DFT results

At the r2SCAN level, the (100) surface of Bi2(SO4)(TeO3)2 (C2/c) (ending in O over O and Bi) shows a surface energy σ of 0.49 J m-2.

According to r2SCAN, the (100) facet of cubic Hg₃Zr (#221) (top layer a half-occupied layer of Hg, then ZrHg) has a surface energy σ of 1.01 J m-2.

At the r2SCAN level, the (100) facet of monoclinic Mg₅Rh (#12) (top layer Mg, then Mg and MgRh) shows a surface energy σ of 0.70 J m-2.

According to r2SCAN+U, the (0001) surface of FeAl2F9 (P-3m1) (ending in half a plane of F over Al) has a surface energy σ of 1.08 J m-2.

At the r2SCAN level, the (001) surface of CdZnS2 (P-4m2) (ending in half a plane of Cd over S) shows a surface energy σ of 0.74 J m-2.

According to r2SCAN, the (021) facet of orthorhombic Al₂GeLa₂ (#63) (top layer La, then La and Al) has a surface energy σ of 1.28 J m-2.

At the r2SCAN level, the (100) facet of triclinic Ca₅Ge₃O₁₁ (#2) (top layer 2 O, then Ca (out of CaGe), Ge (out of CaGe) and 2 O) shows a surface energy σ of 0.84 J m-2.

At the r2SCAN level, the (111̄) facet of monoclinic AsF₄KO (#14) (top layer F (out of 3 F), then 2 F (out of 3 F) and O) shows a surface energy σ of 0.15 J m-2.